DFT results

## CaTaIr (P4/nmm), (100) surface, 6.7 Å film
BEEF-vdW results
E_vac − E_F: 3.86 eV

## CoPd, (10-10) film, about 9 Å thick ({211} on the underlying cubic axes)
HSE06 results
E_vac − E_F: 4.56 eV